Simulation summary

We ran DFT-r2SCAN on an O atom (bonded to 1 In, 1 Ga and 1 Zn; 3.46 Å from the defect) at interstitial H (charge -1; as H on metal; nearest metals In at 1.8 Å, In at 1.9 Å, Zn at 2.6 Å, Ga at 2.8 Å and In at 3.4 Å) in amorphous InGaZnO4 of low density (5.24 g/cm³) (remark: such values missed their lab check; a learned potential made the glass; usually not the lowest form at this charge; includes a lasting rearrangement of the glass) and found that its quadrupole coupling C_Q of ¹⁷O is 5.14 MHz and its field-gradient asymmetry η is 0.19.